crystal  space group  method  electron DOS mass mde [mₑ]  CB effective density of states at 300 K [cm⁻³]  splitting between the lowest and second-lowest conduction bands [eV]  effective hole mass [mₑ]  hole DOS effective mass [mₑ]  effective density of states in the valence band at 300 K [cm⁻³]
Na2SrAg2Sb2  R-3m  r2SCAN+rVV10  0.86  2e+19  0.69  0.21  1.1  2.9e+19